Q: What does r²SCAN+rVV10 give for a 6-atom Pt cluster on Cu(111) (lowest heaped or upright form)?
A: The shortest Pt-Pt bond length in the cluster is 2.61 Å, the minimum distance to surface Cu atoms is 2.40 Å, the net Bader charge of the cluster is -1.51 e, the net spin magnetisation of the cluster by Hirshfeld partitioning is 0.0 Bohr magnetons and the E_adh (vs. isolated cluster at its as-adsorbed geometry, positive if bound) is 12.95 eV.

Q: What does r²SCAN+rVV10 give for a 6-atom Pt cluster on TiN(111), with a full layer of NH in the places of the next N (lowest heaped or upright form) (remark: an idealized termination)?
A: The shortest Pt-Pt bond length in the cluster is 2.49 Å, the minimum distance to surface N atoms is 2.15 Å, the net Bader charge of the cluster is 0.10 e, the net spin magnetisation of the cluster by Hirshfeld partitioning is 1.0 Bohr magnetons and the E_adh (vs. isolated cluster at its as-adsorbed geometry, positive if bound) is 5.80 eV.